Calculated properties

| compound | space group | functional | formation energy from the elements [eV atom⁻¹] |
|---|---|---|---|
| Li2Cu4S3 | C2/m, no. 12 | DFT (r2SCAN) | -0.6 |
| monoclinic palladium diselenide | - | DFT (r2SCAN) | -0.3 |